DFT results

We ran TASK on rhombohedral Ag3 F1 S3 Te1 (space group R3m) and found that its strong-absorption edge at α = 10 × 10⁴ cm⁻¹ is 2.479 eV, its reflectance R at λ = 589 nm is 21.09 %, its refractive index n (λ = 589 nm) is 2.699, its extinction coefficient k at 589 nm is 0.007, its refractive index n (λ = 193 nm) is 1.984 and its extinction coefficient k at 193 nm is 0.979. When monoclinic Ca2 N1 Sb1 Zn1 (space group P21/m) is calculated with DFT-HSE06, the formation energy per atom is -0.82 eV/atom. We ran DFT-r2SCAN on substitutional fluorine on the oxygen site (5-fold site) in hexagonal Cr1 Li1 O4 Rb1 (space group P63) (1-in-24 replacement) (remark: doubtful) and found that its substitution energy E_sub is -0.52 eV. When substitutional cadmium on the gold site in hexagonal Au3 Hf3 Ir2 (space group P-62m) (1-in-9 replacement) is calculated with DFT-HSE06 (remark: doubtful), the near-Fermi-level density of states (DOS, window half-width ≈ 0.4 eV) is 0.366 states/eV per atom. When trigonal Al1 C2 Ta2 Zr3 (space group P3m1) is calculated with DFT-r2SCAN, the formation energy per atom is -0.55 eV/atom. When orthorhombic Ca1 Ge1 O4 Pb1 (space group Fdd2) is calculated with DFT-PBEsol, the mh* (harmonic average over directions) is 1.433 m0, the G_Hill is 27.27 GPa, the Hill-averaged Young's modulus is 73.92 GPa, the highest zone-center phonon frequency of the computed cell is 728.4 1/cm, the ν (Hill average) is 0.355 and the polycrystalline longitudinal sound velocity is 4.448 km/s. When a neutral missing cesium atom in rhombohedral Bi1 Cs1 Na2 (space group R-3m) (calculated in a cell of 32 atoms) is calculated with DFT-PBEsol, the theoretical highest occupied to lowest unoccupied eigenvalue gap is 0.000 eV. When the (10-10) face of hexagonal Al3 Cu1 Si2 Y3 (space group P-62m) (thickness t = 5.9 Å) is calculated with HISS (remark: doubtful: it includes the strain energy of another functional's geometry), the surface energy per unit area is 1.30 J m-2. When the (010) face of monoclinic Al3 Ni7 (space group C2/m) (thickness t = 7.3 Å) is calculated with r2SCAN+rVV10, the theoretical E_gap is 0.00 eV. When Bi substituting for Zn in Mg2ZnS2Se (space group Cmc21) (1 in 8) is calculated with rMS-RPBEl, the M_tot per cell is 1.001 μB and the largest single-site spin moment (m_max) is 0.334 μB. When tetragonal O6 Sn2 Sr1 Ti1 (space group P4mm) is calculated with DFT-PBEsol, the lattice parameter a is 3.954 Å, the unit cell dimension c is 8.220 Å, the crystal density is 6.059 g/cm³, the mean NN distance is 2.070 Å and the mean interatomic distance between strontium and its 12 nearest neighbouring atoms is 2.793 Å. We ran HISS on the (010) face of orthorhombic Mg2 Si1 Zn1 (space group Amm2) (thickness t = 9.7 Å) (remark: doubtful: it includes the strain energy of another functional's geometry) and found that its surface energy per unit area is 0.94 J m-2.